{"formula": "Ni2Al3", "sg": "P-3m1", "case": "using the Pt2Al3 cell parameters", "xc": "r2SCAN meta-GGA", "wavenumber of the lowest-lying optical phonon at the Brillouin zone centre (negative if imaginary) [1/cm]": 151.0}